compound & symmetry & system & method & ionization potential [eV] \\
\hline
Mg$_2$CaI$_6$ & C2/m, #12 & atomically thin sheet, 1-layer & PBE+D3 & 6.4 \\